Simulation summary

Compound  Case  Functional  Result
vapor-phase ligand metathesis of W(CH3)2F4 with Al(CH3)3 giving W(CH3)3F3 and Al(CH3)2F  -  ωB97X-D3(BJ)  R_W–F (reacting bond in reactant 1) 1.88 Å; Mayer bond order of the reacting W-F bond in the first reactant 1.00; Hirshfeld charge of W in the first reactant 0.84 e; length of the aluminum–carbon bond that reacts in the second reactant 1.96 Å; MBO of the reacting Al–C bond in reactant 2 1.05; charge on the aluminum centre in the second reactant by Hirshfeld partitioning 0.59 e
gas-phase WH3F3 + AlH3 ligand-exchange product complex before dissociation into WH4F2 and AlH2F  S = 0  ωB97X-D3(BJ)  r(W–F) of the scissile bond 3.93 Å; W-F MBO (bond broken on reaction) 0.00; r(Al–H) of the scissile bond 2.60 Å; Al-H MBO (bond broken on reaction) 0.03; W-H internuclear distance for the bond formed in going from reactants to products 1.69 Å; Mayer bond order (MBO) of the W–H bond created during the reaction 0.91